With HSE06, we obtain for a hafnium–oxygen defect pair (Hf_Si–Oᵢ) in low quartz (SiO₂) (charge +2, spin 1, about C1 symmetry, nucleus: O with 1 O at 1.22 Å and 1 Si at 1.90 Å, 1.22 Å from the atom with the most spin) a p contribution to the site's PAW-sphere spin magnetisation of 0.572 electrons.
Calculations on C on O's site with added H (charge +7; 4.5 Å into the amorphous InGaZnO4 from the interface; nearest its centre are O at 1.2 Å, C at 1.8 Å and H at 1.8 Å) in a stack of amorphous SiO2 on amorphous InGaZnO4 with PBEsol on HSE06 geometries (remark: atoms' shifts narrowly missed their lab check; one small model of the interface; includes a wider rearrangement of the stack; an unsure alignment; atoms move off their sites) yield a defect-induced O 1s core-level binding-energy shift without final-state effects, for an individual atom 1.2 Å from the defect centre of 2.27 eV, a defect-induced initial-state O 1s binding-energy shift for one atom 2.0 Å from the defect center (lower-valued of 2 site types at that distance) of 1.16 eV, an initial-state O 1s BE shift due to the defect for the atom with the higher of 2 distinct values 2.0 Å from its center of 1.85 eV, a defect-induced In 3d core-level binding-energy shift without final-state effects, for an individual atom 2.4 Å from the defect centre of 1.12 eV, a defect-induced O 1s core-level binding-energy shift without final-state effects, for an individual atom 2.7 Å from the defect centre of -0.02 eV and a defect-induced Zn 2p core-level binding-energy shift without final-state effects, for an individual atom 2.8 Å from the defect centre of 0.00 eV.
Calculations on Bi on S's site in Ge4SeS3 [P-1] (an ordered alloy, on the 2i site with 3 Ge neighbours at a mean 2.43 Å) with HSE06 (remark: spin-orbit coupling matters here, and is left out; not checked against measurements) yield a (0/+1) defect level above the top of the valence band of 0.28 eV, a (0/+1) defect level below the bottom of the conduction band of 1.36 eV, a (-1/0) defect level above the top of the valence band of 0.52 eV and a (-1/0) defect level below the bottom of the conduction band of 1.11 eV.
Calculations on the dissociation of Al(CH₃CH(CH₂)CH₃)F* into AlF* and CH₃CH(CH₂)CH₃* on Al/Ru-terminated RuAl(110) with rev-vdW-DF2 (remark: this method missed its lab check) yield an energy barrier for the surface reaction from the adsorbed initial state of 0.05 eV.